SiBrCl* → SiBr* + Cl* on Si-terminated TiSi(210) (b < c < a) by rev-vdW-DF2 => Cl-Si bond length in the transition state (breaking bond) 2.92 Å, magnitude of the TS imaginary frequency with the slab atoms held fixed 86 cm⁻¹, Bader charge on the adsorbate in the transition state (net) -0.82 e, zero-point vibrational energy correction to the forward reaction barrier -0.02 eV
decomposition of adsorbed SiCl2 to adsorbed SiCl and adsorbed Cl on the silicon-terminated (10-11) face of hexagonal MoSi2 by rev-vdW-DF2 (remark: the saddle has no imaginary mode on a rigid slab; the surface itself rearranges) => Cl-Si bond length in the transition state (breaking bond) 2.44 Å, Bader charge on the adsorbate in the transition state (net) -0.42 e, zero-point vibrational energy correction to the forward reaction barrier -0.01 eV
SiCl2(ads) → SiCl(ads) + Cl(ads) on Si-terminated Mo3Si(110) by rev-vdW-DF2 => Cl-Si bond length in the transition state (breaking bond) 2.25 Å, magnitude of the TS imaginary frequency with the slab atoms held fixed 22 cm⁻¹, Bader charge on the adsorbate in the transition state (net) -0.45 e, zero-point vibrational energy correction to the forward reaction barrier -0.01 eV
the reaction SiBrCl* → SiBr* + Cl* on Si-terminated C54-TiSi2(111) by rev-vdW-DF2 (remark: the saddle has no imaginary mode on a rigid slab; the surface itself rearranges) => Cl-Si bond length in the transition state (breaking bond) 2.44 Å, Bader charge on the adsorbate in the transition state (net) -0.64 e, zero-point vibrational energy correction to the forward reaction barrier -0.02 eV
surface reaction SiCl3_ads → SiCl2_ads + Cl_ads on single-crystal Ir(111) by rev-vdW-DF2 => Cl-Si bond length in the transition state (breaking bond) 2.49 Å, magnitude of the TS imaginary frequency with the slab atoms held fixed 81 cm⁻¹, Bader charge on the adsorbate in the transition state (net) 0.37 e, zero-point vibrational energy correction to the forward reaction barrier -0.02 eV
decomposition Si2Cl6* → SiCl2SiCl3* + Cl* over Ni-terminated δ-Ni2Si(100), indexed with b < a < c by rev-vdW-DF2 (remark: the saddle is mainly another motion than the bond's breaking) => Cl-Si bond length in the transition state (breaking bond) 2.10 Å, magnitude of the TS imaginary frequency with the slab atoms held fixed 98 cm⁻¹, Bader charge on the adsorbate in the transition state (net) -0.15 e, zero-point vibrational energy correction to the forward reaction barrier -0.01 eV